Computed values

compound  symmetry  functional  result
RbBiP4O12  C2/c, monoclinic  DFT (r2SCAN)  Rb-site V_zz -2.86 ×10²¹ V/m²; asymmetry parameter of the electric field gradient at Rb 0.74; absolute value of the nuclear quadrupole coupling constant of rubidium 9.24 MHz; Rb NQR frequency ν_NQR (highest line) 5.03 MHz; Bi-site V_zz 5.73 ×10²¹ V/m²; asymmetry parameter of the electric field gradient at Bi 0.58
Mn2FeN2  I4/mmm, tetragonal  DFT (r2SCAN)  N-site V_zz -0.55 ×10²¹ V/m²; asymmetry parameter of the electric field gradient at N 0.00; absolute value of the nuclear quadrupole coupling constant of nitrogen 0.273 MHz; N NQR frequency ν_NQR (highest line) 0.205 MHz
TaNbC  P3m1  DFT (r2SCAN)  Ta-site V_zz -7.48 ×10²¹ V/m²; asymmetry parameter of the electric field gradient at Ta 0.00; absolute value of the nuclear quadrupole coupling constant of tantalum 573 MHz; Ta NQR frequency ν_NQR (highest line) 123 MHz; Nb-site V_zz -3.28 ×10²¹ V/m²; asymmetry parameter of the electric field gradient at Nb 0.00
Y2Cr2Ni15  R-3m, rhombohedral  DFT (r2SCAN)  Y-site V_zz 4.92 ×10²¹ V/m²; asymmetry parameter of the electric field gradient at Y 0.00; Cr-site V_zz 3.98 ×10²¹ V/m²; asymmetry parameter of the electric field gradient at Cr 0.00; absolute value of the nuclear quadrupole coupling constant of chromium 14.4 MHz; Cr NQR frequency ν_NQR (highest line) 7.21 MHz
C4H14O6P2Sn  P21/c  r²SCAN+rVV10  Sn-site V_zz -58.0 ×10²¹ V/m²; asymmetry parameter of the electric field gradient at Sn 0.03; P-site V_zz 4.17 ×10²¹ V/m²; asymmetry parameter of the electric field gradient at P 0.23
Ba3CoN3  P63/m, hexagonal  DFT (r2SCAN)  Ba-site V_zz 13.9 ×10²¹ V/m²; asymmetry parameter of the electric field gradient at Ba 0.15; absolute value of the nuclear quadrupole coupling constant of barium 79.2 MHz; Ba NQR frequency ν_NQR (highest line) 39.8 MHz; Co-site V_zz 7.00 ×10²¹ V/m²; asymmetry parameter of the electric field gradient at Co 0.00
RhGeTe  Pbca, orthorhombic  DFT (r2SCAN)  Te-site V_zz 6.60 ×10²¹ V/m²; asymmetry parameter of the electric field gradient at Te 0.78
Sc6CuGa5  Cmmm, orthorhombic  DFT (r2SCAN)  Cu-site V_zz -0.26 ×10²¹ V/m²; asymmetry parameter of the electric field gradient at Cu 0.71; absolute value of the nuclear quadrupole coupling constant of copper 1.40 MHz; Cu NQR frequency ν_NQR (highest line) 0.756 MHz
YMg2S3  P-3m1, trigonal  DFT (r2SCAN)  Y-site V_zz -1.77 ×10²¹ V/m²; asymmetry parameter of the electric field gradient at Y 0.00; Mg-site V_zz 0.07 ×10²¹ V/m²; asymmetry parameter of the electric field gradient at Mg 0.00; absolute value of the nuclear quadrupole coupling constant of magnesium 0.343 MHz; Mg NQR frequency ν_NQR (highest line) 0.103 MHz
Sc3P  Cmcm  DFT (r2SCAN)  P-site V_zz -2.11 ×10²¹ V/m²; asymmetry parameter of the electric field gradient at P 0.62
MgVAsO6  P-31c, trigonal  DFT (r2SCAN)  Mg-site V_zz -0.098 ×10²¹ V/m²; asymmetry parameter of the electric field gradient at Mg 0.00; absolute value of the nuclear quadrupole coupling constant of magnesium 0.473 MHz; Mg NQR frequency ν_NQR (highest line) 0.142 MHz; V-site V_zz 2.33 ×10²¹ V/m²; asymmetry parameter of the electric field gradient at V 0.00
Bi2CoO6  P42/mnm, tetragonal  r²SCAN+U  Bi-site V_zz 13.5 ×10²¹ V/m²; asymmetry parameter of the electric field gradient at Bi 0.86; absolute value of the nuclear quadrupole coupling constant of bismuth 138 MHz; Bi NQR frequency ν_NQR (highest line) 21.6 MHz; Co-site V_zz -11.2 ×10²¹ V/m²; asymmetry parameter of the electric field gradient at Co 0.12
YRh3Si7  R-3c, rhombohedral  DFT (r2SCAN)  Y-site V_zz 2.99 ×10²¹ V/m²; asymmetry parameter of the electric field gradient at Y 0.00; Rh-site V_zz -6.58 ×10²¹ V/m²; asymmetry parameter of the electric field gradient at Rh 0.42
K3AgCu2Br8  P-3m1, trigonal  r²SCAN+U+rVV10  Ag-site V_zz -0.37 ×10²¹ V/m²; asymmetry parameter of the electric field gradient at Ag 0.00; Cu-site V_zz -6.06 ×10²¹ V/m²; asymmetry parameter of the electric field gradient at Cu 0.00; absolute value of the nuclear quadrupole coupling constant of copper 32.2 MHz; Cu NQR frequency ν_NQR (highest line) 16.1 MHz
AgIrCl2F4  C2/m, monoclinic  DFT (r2SCAN)  F-site V_zz 17.9 ×10²¹ V/m²; asymmetry parameter of the electric field gradient at F 0.31
Ca2Pt4Sn3Bi  P-4m2  DFT (r2SCAN)  Ca-site V_zz 0.40 ×10²¹ V/m²; asymmetry parameter of the electric field gradient at Ca 0.87; absolute value of the nuclear quadrupole coupling constant of calcium 0.397 MHz; Ca NQR frequency ν_NQR (highest line) 0.078 MHz; Bi-site V_zz -29.3 ×10²¹ V/m²; asymmetry parameter of the electric field gradient at Bi 0.00
LiCaAlN2  P21/c, monoclinic  DFT (r2SCAN)  Li-site V_zz 0.179 ×10²¹ V/m²; asymmetry parameter of the electric field gradient at Li 0.73; absolute value of the nuclear quadrupole coupling constant of lithium 0.173 MHz; Li NQR frequency ν_NQR (highest line) 0.094 MHz; Ca-site V_zz -3.09 ×10²¹ V/m²; asymmetry parameter of the electric field gradient at Ca 0.43
MnPt2Zn8  Immm, orthorhombic  DFT (r2SCAN)  Mn-site V_zz 2.40 ×10²¹ V/m²; asymmetry parameter of the electric field gradient at Mn 0.87; absolute value of the nuclear quadrupole coupling constant of manganese 19.2 MHz; Mn NQR frequency ν_NQR (highest line) 5.18 MHz
YAgOS  Pcca, orthorhombic  DFT (r2SCAN)  Ag-site V_zz -12.7 ×10²¹ V/m²; asymmetry parameter of the electric field gradient at Ag 0.55; Y-site V_zz 7.90 ×10²¹ V/m²; asymmetry parameter of the electric field gradient at Y 0.09; O-site V_zz 0.92 ×10²¹ V/m²; asymmetry parameter of the electric field gradient at O 0.87
Hf3Ni8Cu  R3m, rhombohedral  DFT (r2SCAN)  Cu-site V_zz -0.04 ×10²¹ V/m²; asymmetry parameter of the electric field gradient at Cu 0.00; absolute value of the nuclear quadrupole coupling constant of copper 0.214 MHz; Cu NQR frequency ν_NQR (highest line) 0.107 MHz
BaIrSb  P213, cubic  r²SCAN+rVV10  Ba-site V_zz -0.88 ×10²¹ V/m²; asymmetry parameter of the electric field gradient at Ba 0.00; absolute value of the nuclear quadrupole coupling constant of barium 5.04 MHz; Ba NQR frequency ν_NQR (highest line) 2.52 MHz; Sb-site V_zz 17.5 ×10²¹ V/m²; asymmetry parameter of the electric field gradient at Sb 0.00
La2NiIr3Sb4  P-4m2, tetragonal  DFT (r2SCAN)  La-site V_zz -2.74 ×10²¹ V/m²; asymmetry parameter of the electric field gradient at La 0.70; absolute value of the nuclear quadrupole coupling constant of lanthanum 13.6 MHz; La NQR frequency ν_NQR (highest line) 2.77 MHz; Ni-site V_zz 0.44 ×10²¹ V/m²; asymmetry parameter of the electric field gradient at Ni 0.00
La2Rh2Zn15  R-3m  DFT (r2SCAN)  La-site V_zz -1.75 ×10²¹ V/m²; asymmetry parameter of the electric field gradient at La 0.00; absolute value of the nuclear quadrupole coupling constant of lanthanum 8.72 MHz; La NQR frequency ν_NQR (highest line) 1.87 MHz; Rh-site V_zz 3.05 ×10²¹ V/m²; asymmetry parameter of the electric field gradient at Rh 0.00
La4Rh2Ag5  P2/m  DFT (r2SCAN)  Rh-site V_zz 13.2 ×10²¹ V/m²; asymmetry parameter of the electric field gradient at Rh 0.57
Cs4NpF10  I4/m, tetragonal  r²SCAN+U  Cs-site V_zz 8.24 ×10²¹ V/m²; asymmetry parameter of the electric field gradient at Cs 0.35; absolute value of the nuclear quadrupole coupling constant of cesium 0.684 MHz; Cs NQR frequency ν_NQR (highest line) 0.145 MHz
Ba2Mg3  Fdd2, orthorhombic  DFT (r2SCAN)  Ba-site V_zz 5.19 ×10²¹ V/m²; asymmetry parameter of the electric field gradient at Ba 0.44; absolute value of the nuclear quadrupole coupling constant of barium 29.6 MHz; Ba NQR frequency ν_NQR (highest line) 15.3 MHz
Nb2Ni3Si  P63/mmc  DFT (r2SCAN)  Nb-site V_zz -0.53 ×10²¹ V/m²; asymmetry parameter of the electric field gradient at Nb 0.00; absolute value of the nuclear quadrupole coupling constant of niobium 4.07 MHz; Nb NQR frequency ν_NQR (highest line) 0.679 MHz; Ni-site V_zz -0.91 ×10²¹ V/m²; asymmetry parameter of the electric field gradient at Ni 0.40
Cs2SiSe2S  C2/m  r²SCAN+rVV10  Si-site V_zz -2.85 ×10²¹ V/m²; asymmetry parameter of the electric field gradient at Si 0.85; S-site V_zz -12.4 ×10²¹ V/m²; asymmetry parameter of the electric field gradient at S 0.57; absolute value of the nuclear quadrupole coupling constant of sulfur 20.7 MHz; S NQR frequency ν_NQR (highest line) 10.9 MHz
Gd3Mg3CuGa2  P-62m, hexagonal  DFT (r2SCAN)  Gd-site V_zz -10.3 ×10²¹ V/m²; asymmetry parameter of the electric field gradient at Gd 0.95; absolute value of the nuclear quadrupole coupling constant of gadolinium 317 MHz; Gd NQR frequency ν_NQR (highest line) 181 MHz; Mg-site V_zz -0.05 ×10²¹ V/m²; asymmetry parameter of the electric field gradient at Mg 0.28
Ca2YPaO6  R3  DFT (r2SCAN)  Y-site V_zz 3.02 ×10²¹ V/m²; asymmetry parameter of the electric field gradient at Y 0.00; Pa-site V_zz 17.0 ×10²¹ V/m²; asymmetry parameter of the electric field gradient at Pa 0.00
Ta2Ga3Al4  C2/m, monoclinic  DFT (r2SCAN)  Ta-site V_zz -16.8 ×10²¹ V/m²; asymmetry parameter of the electric field gradient at Ta 0.40; absolute value of the nuclear quadrupole coupling constant of tantalum 1289 MHz; Ta NQR frequency ν_NQR (highest line) 272 MHz
CaPtAl4  Pmma, orthorhombic  DFT (r2SCAN)  Ca-site V_zz -2.35 ×10²¹ V/m²; asymmetry parameter of the electric field gradient at Ca 0.94; absolute value of the nuclear quadrupole coupling constant of calcium 2.32 MHz; Ca NQR frequency ν_NQR (highest line) 0.449 MHz